DFT results

Formula & Symmetry & Theory & Result \\
\hline
Ba2ScP2 (barium scandium phosphide) & Ibam & r2SCAN+rVV10 & interband imaginary permittivity ε″ at 0.5 eV 11; interband imaginary permittivity ε″ at 0.75 eV 11; interband imaginary permittivity ε″ at 1 eV 6.5; interband imaginary permittivity ε″ at 1.25 eV 3.9; interband imaginary permittivity ε″ at 1.5 eV 2.9; interband imaginary permittivity ε″ at 2 eV 2.5 \\
intermetallic Ti5RhGa2 & I4/mmm & DFT (r2SCAN) & plasma frequency ω_p 2.12 eV; rms Fermi velocity ⟨v_F²⟩^(1/2) 2.08 ×10⁵ m/s; product of resistivity and mean free path 23.6 ×10⁻¹⁶ Ω m²; ħω_p,min 2.11 eV; maximum plasma frequency 2.15 eV; resistivity scaling figure of merit ρλ for the best axis 23.2 ×10⁻¹⁶ Ω m² \\
Fe3In2S2 (iron indium sulfide) & R-3m & DFT (r2SCAN) & real relative permittivity (n² − k²) at 633 nm 1.6; imaginary part of the dielectric function at 633 nm 12 \\
intermetallic Sr3PdCu & P2_1/m & DFT (r2SCAN) & main component V_zz of the EFG tensor at Pd -5.10 ×10²¹ V/m²; palladium electric field gradient (EFG) asymmetry parameter 0.85; magnitude of the Pd quadrupole coupling constant 81.4 MHz; highest Pd NQR frequency 22.1 MHz; main component V_zz of the EFG tensor at Cu -3.57 ×10²¹ V/m²; copper electric field gradient (EFG) asymmetry parameter 0.28 \\
Ca2Ni3AlGe4 (calcium nickel aluminum germanide) & P-4m2 & DFT (r2SCAN) & interband imaginary permittivity ε″ at 0.5 eV 71; interband imaginary permittivity ε″ at 0.75 eV 34; interband imaginary permittivity ε″ at 1 eV 30; interband imaginary permittivity ε″ at 1.25 eV 20; interband imaginary permittivity ε″ at 1.5 eV 13; interband imaginary permittivity ε″ at 2 eV 10 \\
intermetallic CaYPtGa & Amm2 & DFT (r2SCAN) & ΔE_f -0.88 eV/atom \\
Sc4GaAlN2 (scandium gallium aluminum nitride) & P-6m2 & DFT (r2SCAN) & minimum scandium–nitrogen bond distance d_min 2.23 Å; minimum scandium–gallium bond distance d_min 2.93 Å; minimum scandium–aluminum bond distance d_min 3.02 Å \\
SrCdTi2O6 (strontium cadmium titanium oxide) & C2/c & DFT (r2SCAN) & m_h at 7° to the (100) plane normal 1.8 m_0; hole effective mass along the b axis 3.9 m_0; hole band mass in a direction inclined at 7° to [001] 5.8 m_0 \\